c-boron nitride, pair made of Mg substituting for B and Mg substituting for B, in its lowest form at each charge; DFT (r2SCAN) (remark: not checked against measurements); lowest eigenvalue of the elastic dipole tensor in charge state 0 (positive for lattice expansion): 37.8 eV; intermediate principal elastic dipole component, charge 0 (sign convention: positive = expansive): 52.8 eV; maximum eigenvalue of the elastic dipole tensor P_ij for q = 0 (positive = expansive): 55.9 eV